Q: What does DFT (r2SCAN) give for La2Rh2GeSi (P4mm)?
A: The real dielectric function ε_1(633 nm) is 5.0 and the ε_2 at 633 nm is 14.

Q: What does DFT (r2SCAN) give for LaZnSn₂ (P4/nmm)?
A: The real dielectric function ε_1(633 nm) is 3.5 and the ε_2 at 633 nm is 21.

Task: estimate the DFT (r2SCAN) result for La₄ScZn (P4/mmm).
Answer: real dielectric function ε_1(633 nm) -10 and ε_2 at 633 nm 23

Task: estimate the DFT (r2SCAN) result for Sc₄As₃Se (Cmmm).
Answer: real dielectric function ε_1(633 nm) 8.9 and ε_2 at 633 nm 8.8

Task: estimate the DFT (r2SCAN) result for CuNb₂Te₄ (C2/m).
Answer: real dielectric function ε_1(633 nm) 11 and ε_2 at 633 nm 12

Q: What does DFT (r2SCAN) give for Nd₂Pd₃Ge₅ (Ibam)?
A: The real dielectric function ε_1(633 nm) is -1.2 and the ε_2 at 633 nm is 19.

Q: What does DFT (r2SCAN) give for LaRh₂SnAs (P4/nmm)?
A: The real dielectric function ε_1(633 nm) is 2.0 and the ε_2 at 633 nm is 14.

Task: estimate the DFT (r2SCAN) result for MgPtIn₅ (P4/mmm).
Answer: real dielectric function ε_1(633 nm) -30 and ε_2 at 633 nm 23

Q: What does DFT (r2SCAN) give for Sc4GaAl3 (R-3m)?
A: The real dielectric function ε_1(633 nm) is -2.0 and the ε_2 at 633 nm is 30.

Q: What does DFT (r2SCAN) give for AuZnAl (Fddd)?
A: The real dielectric function ε_1(633 nm) is -20 and the ε_2 at 633 nm is 6.5.

Q: What does DFT (r2SCAN) give for V₂FePt₂ (C2/m)?
A: The real dielectric function ε_1(633 nm) is -0.10 and the ε_2 at 633 nm is 28.

Task: estimate the DFT (r2SCAN) result for Ni3Bi2S2 (R-3m).
Answer: real dielectric function ε_1(633 nm) -0.83 and ε_2 at 633 nm 22

Task: estimate the DFT (r2SCAN) result for MgRhSn₄ (I4/mcm).
Answer: real dielectric function ε_1(633 nm) -3.8 and ε_2 at 633 nm 27

Q: What does DFT (r2SCAN) give for Ca4Pt2Zn3 (C2/m)?
A: The real dielectric function ε_1(633 nm) is -9.0 and the ε_2 at 633 nm is 13.

Q: What does r2SCAN+rVV10 give for CaLa₂Te₃ (Immm)?
A: The real dielectric function ε_1(633 nm) is 1.6 and the ε_2 at 633 nm is 3.3.

Task: estimate the DFT (r2SCAN) result for NbNiZn (Pmma).
Answer: real dielectric function ε_1(633 nm) 2.9 and ε_2 at 633 nm 31

Q: What does DFT (r2SCAN) give for CaRu2GeAs (I4mm)?
A: The real dielectric function ε_1(633 nm) is 6.3 and the ε_2 at 633 nm is 17.

Task: estimate the DFT (r2SCAN) result for SrMgCu (C2/m).
Answer: real dielectric function ε_1(633 nm) -9.8 and ε_2 at 633 nm 9.1

Q: What does DFT (r2SCAN) give for Nb₂CrMn₃ (R3̄m)?
A: The real dielectric function ε_1(633 nm) is 3.5 and the ε_2 at 633 nm is 31.

Task: estimate the DFT (r2SCAN) result for Heusler Co₂FeSn (Fm3̄m).
Answer: real dielectric function ε_1(633 nm) -7.2 and ε_2 at 633 nm 30

Task: estimate the DFT (r2SCAN) result for HfPdAu6 (C2/m).
Answer: real dielectric function ε_1(633 nm) 1.2 and ε_2 at 633 nm 17

Task: estimate the DFT (r2SCAN) result for ScMgIn (P3m1).
Answer: real dielectric function ε_1(633 nm) 0.22 and ε_2 at 633 nm 22

Task: estimate the DFT (r2SCAN) result for Sr₂Pd₇Al₁₂ (P6̄).
Answer: real dielectric function ε_1(633 nm) -3.4 and ε_2 at 633 nm 18

Q: What does DFT (r2SCAN) give for Sr2Au3Ge (Pmm2)?
A: The real dielectric function ε_1(633 nm) is -2.6 and the ε_2 at 633 nm is 12.